Computed values

Crystal; Space group; Case; Functional; Result
K2ThF6; P-62m; -; r²SCAN+rVV10; cell volume per atom 15 A^3/atom
tetragonal Ti2Si; I4/mcm; -; LDA; "volumetric mass density 4.66 g/cc; signed distance to the hull of all other phases (positive above) 13 meV/atom; density of states at the Fermi energy 0.46 per eV per atom"
Hg2Cd2ZnTe5; C2; (42-1) surface; r2SCAN; specific surface energy 0.2 J/m^2
NiPtO2; R-3m; -; r2SCAN; "volumetric mass density 11.15 g/cc; signed distance to the hull of all other phases (positive above) -86 meV/atom; cohesive energy Ec 4.93 eV/atom; density of states at the Fermi energy 0.41 per eV per atom"